Calculated properties

r²SCAN predicts that BaIrO2 [No. 63] (+1% biaxial strain in the (010) plane) has an electronic DOS in a window of about ±0.2 eV centered on the Fermi energy of 0.416 states/eV per atom, an energy relative to the unstrained structure of 1.849 meV per atom and a mean biaxial stress (tension positive) of 1.659 GPa.
HLE16 gives C12H14N4O2 [No. 14] (at 3 GPa) a computed direct gap E_g,dir of 3.235 eV.
rigid-ion Morse (force field) predicts that BaSr2Ti3O9 [No. 164] (+2.4% uniaxial strain along [11-20]) has an energy relative to the unstrained structure of 5.153 meV per atom and a uniaxial stress (tension positive) of 5.506 GPa.
rev-vdW-DF2 gives HgN3 [P21/c] (at 1.5 GPa) an electron band mass of 1.41 m_0.
rev-vdW-DF2 predicts that ReTe2Cl12 [No. 2] (+1.2% uniaxial strain along [001]) has a magnetization M of 0.2 μ_B/atom.
r²SCAN predicts that LaMnSbO6 [No. 149] (at 9 GPa) has an atomic volume of 12 Å3/atom.
LAK gives selenium(VI) oxide (SeO3) [No. 114] (at 6 GPa) a computed energy band gap of 3.1 eV.
GGA-PBEsol predicts that orthorhombic tritantalum pentanitride (-0.5% biaxial strain in the (100) plane) has an electron band mass of 0.38 m_0.